Simulation summary

crystal & symmetry & functional & B$_0$ [GPa] \\
\hline
BaPdGeSi2 & I4mm & DFT-PBEsol & 86 \\
Sc$_3$GeTe$_2$ & #71 & DFT-PBEsol & 73 \\
Mo$_5$Ta & #164 & DFT-HSE06 & 275 \\
GaSeI & #12 & DFT (LDA) & 18 \\
Zn$_2$SeCl$_2$ & #164 & SevenNet-0+D3(BJ) (machine-learned potential) & 34 \\
Sn$_2$ZrS$_6$ & #148 & HSE06+D3(BJ) & 41 \\
Be$_2$CaN$_2$ & #140 & PET-OMAD-S (machine-learned potential) & 112 \\
PdRbCsCl$_4$ & #47 & DFT-PBEsol & 12 \\